DFT results

We ran HSE06 on MnRuIrSi (#216) and found that its calculated band gap is 0.00 eV.